Simulation summary

formula	system	theory	remark	mean adsorption energy per F atom, F taken from gaseous HF minus ½ H₂, negative if exothermic [eV]
layer of atomic F on stepped Mo(321)	10.8 F atoms/nm²	rev-vdW-DF2	this method missed its lab check on pure metals	-1.60